DFT results

| crystal | system | functional | remark | result |
|---|---|---|---|---|
| free-standing (101) slab of tetragonal (P42/nmc) Hf₀.₅Zr₀.₅O₂ with 6 cation layers | indexed on a 3.6 × 3.6 × 5.2 Å cell, Hf and Zr in alternate planes, bare, doped with 2 La for Hf and 1 O vacancy per 45 Å² cell, dopants in the outermost cation layer | LDA on r2SCAN+rVV10 geometries | not checked against measurements; the doped film is only metastable | solution energy (taking up hexagonal La2O3 and giving off monoclinic HfO2) -1.195 eV per La; change on doping in the vacuum-level step (face near the dopants minus far face) -0.46 eV |
| a free-standing (-111) film of 6 cation layers cut from monoclinic (P21/c) HfO2 | bare, doped with 2 La for Hf and 1 O vacancy per 44 Å² cell, dopants in the second cation layer | LDA on r2SCAN+rVV10 geometries | not checked against measurements | solution energy (taking up hexagonal La2O3 and giving off monoclinic HfO2) 0.625 eV per La; change on doping in the vacuum-level step (face near the dopants minus far face) -0.75 eV |
| free-standing (101) slab of tetragonal (P42/nmc) ZrO₂ with 6 cation layers | indexing cell 3.6 × 3.6 × 5.2 Å, adsorbates: none, defects per 45 Å² cell: 2 La_Zr and 1 V_O, dopant location: middle layers | one-shot HSE06 on r2SCAN+rVV10 orbitals and geometries | not checked against measurements; the doped film is only metastable | solution energy (taking up hexagonal La2O3 and giving off monoclinic ZrO2) -0.01 eV per La |